Computed values

hydroxylated α-cristobalite SiO2(101) (4.9 OH/nm², single silanols), etch step (*O)3SiF + HF(g) + H2O(g) → (*O)2SiF2 + *OH + H2O(g) (HF breaking the Si-O back bond, with H2O as the proton's relay; biaxially strained by -4%), in-plane cell area of 1.50 nm² | HSE06-D3(BJ)//r2SCAN+rVV10 with a ωB97M-V cluster correction (remark: not checked against measurements) | coadsorption energy E_coads of both reactant molecules (negative = bound) -1.15 eV | ΔE (separated reactants → separated products) 0.25 eV | reaction energy ΔEr (free reactants to adsorbed products, desorption excluded) -0.10 eV
(0001) face of beta-Si3N4 carrying 6.0 NH2 and 6.0 NH groups per square nanometer, etch step (*N)2SnF2 + HF(g) + H2O(g) → (*N)SnF3···*NH + H2O(g) (HF adding across the Sn-N back bond, with H2O as the proton's relay; once the site has reacted with 1 HF; Sn in place of the reacting Si atom; the site also has a dative bond to *NH2), in-plane cell area of 1.50 nm² | HSE06-D3(BJ)//r2SCAN+rVV10 (remark: not checked against measurements; a proton is already shared or passed in the adsorbed state) | coadsorption energy E_coads of both reactant molecules (negative = bound) -1.34 eV